Computed values

CuN₂P (#122), 1s core orbital of nitrogen
functional: HSE06
binding energy relative to the valence band maximum: 396.75 eV

2H delafossite AgAlO₂, 3d5/2 core orbital of silver
functional: HSE06
binding energy relative to the valence band maximum: 365.06 eV

chalcopyrite GaInP₂, 2p core orbital of gallium, reference: gallium, in space group 64
functional: r²SCAN
binding energy relative to the valence band maximum: 1116.44 eV
shift in binding energy: 0.04 eV
ΔBE (initial-state contribution): -0.63 eV
final-state contribution to the core-level shift: 0.67 eV

monoclinic WO3 (P21/c), O 1s core level, reference: IrO2, in space group 136
functional: r²SCAN
binding energy relative to the valence band maximum: 528.17 eV
shift in binding energy: -1.83 eV
ΔBE (initial-state contribution): -2.98 eV
final-state contribution to the core-level shift: 1.15 eV

scheelite-type O₄SrW, 3d core orbital of strontium, reference: strontium, in space group 225
functional: r²SCAN
binding energy relative to the valence band maximum: 130.72 eV
shift in binding energy: -3.48 eV
ΔBE (initial-state contribution): -5.46 eV
final-state contribution to the core-level shift: 1.98 eV

Cu2CdGeSe2S2 (C2), S 2p core level, reference: 2H-TaS2, in space group 194
functional: r²SCAN
binding energy relative to the valence band maximum: 162.21 eV
shift in binding energy: 1.40 eV
ΔBE (initial-state contribution): 1.05 eV
final-state contribution to the core-level shift: 0.35 eV

GaInO₄Zn (#63), 2p3/2 core orbital of zinc
functional: HSE06
binding energy relative to the valence band maximum: 1016.59 eV

ZrO2 (Pca21), Zr 3d5/2 core level
functional: HSE06
binding energy relative to the valence band maximum: 178.10 eV